Computed values

We ran PBE on BiNaS2 [P4/mmm, #123] and found that its energy relative to the Fdd2 order is 82.63 meV/atom.